First-principles data

According to PBEsol on HSE06 geometries, a Mg-on-In substitution in c-diindium trioxide (charge 0, spin 1/2, on the In site with 6 O at a mean 2.19 Å, about C2 symmetry, nucleus: Mg with 6 O at 2.09 to 2.17 Å, part of the defect, 2.09 Å from the atom with the most spin) (remark: a lower, rearranged state exists; the sign means little, as η is near 1) has a ²⁵Mg quadrupolar coupling constant C_Q of 4.02 MHz. According to HSE, C on O's site in MgO (Fm-3m) (charge +3, spin 1/2, about Cs symmetry, nucleus: Mg with 5 O at 1.96 to 2.15 Å and 1 C at 2.19 Å, 2.19 Å from the atom with the most spin, mean of 2 alike) (remark: this charge is never the stable one; the sign means little, as η is near 1) has a ²⁵Mg quadrupolar coupling constant C_Q of 2.31 MHz and a η_Q of 0.90. According to PBEsol on HSE06 geometries, a pair made of a Mg-on-Zn substitution and a Zn vacancy in InGaZnO4 (indium gallium zinc oxide) (#10) (Ga and Zn ordered in rows, charge -1, spin 1/2, about C1 symmetry, nucleus: Mg with 5 O at 1.98 to 2.09 Å, part of the defect, 4.02 Å from the atom with the most spin) (remark: this charge is never the stable one) has a ²⁵Mg quadrupolar coupling constant C_Q of -4.36 MHz and a spin density integrated over the atom's Voronoi cell of 0.000 electrons. At the PBEsol on HSE06 geometries level, a Mg-on-Al substitution in sapphire (aluminum(III) oxide) (charge +1, spin 1, about C1 symmetry, nucleus: Mg with 6 O at 1.94 to 2.36 Å, part of the defect, 2.36 Å from the atom with the most spin) shows a ²⁵Mg quadrupolar coupling constant C_Q of 9.68 MHz and a spin density integrated over the atom's Voronoi cell of 0.006 electrons. At the DD-PBE0 on HSE06 geometries level, a pair made of a Mg-on-Hf substitution and an O vacancy in monoclinic hafnium(IV) oxide (charge -1, spin 1/2, on the O site with 3 Hf at a mean 2.08 Å, about C1 symmetry, nucleus: Mg with 6 O at 2.03 to 2.33 Å, part of the defect, 4.15 Å from the atom with the most spin) shows a ²⁵Mg quadrupolar coupling constant C_Q of 7.96 MHz and a spin density integrated over the atom's Voronoi cell of 0.068 electrons. According to r2SCAN on HSE06 geometries, a pair made of a Mg-on-Ga substitution and a Ga vacancy in α-gallium mononitride (charge -1, spin 3/2, about C1 symmetry, nucleus: Mg with 4 N at 2.01 to 2.06 Å, part of the defect, 2.01 Å from the atom with the most spin) has a ²⁵Mg quadrupolar coupling constant C_Q of 4.69 MHz and a spin density integrated over the atom's Voronoi cell of 0.001 electrons.